Simulation summary

Calculations on the reaction Ru(acac)3* → Ru(acac)2* + acac* on Ru(0001) precovered with 3.8 NH per nm² (1.59 nm² cell, acac: acetylacetonate) with r²SCAN+rVV10//rev-vdW-DF2 (remark: the same calculation in rev-vdW-DF2 missed its lab check on clean surfaces' barriers; the barrier may be too high, as the path starts above the reactants' lowest state; DFT didn't follow the whole path; the clean surface's value is doubtful) yield an energy of the transition state less that on the clean surface, both relative to the gas of 1.26 eV.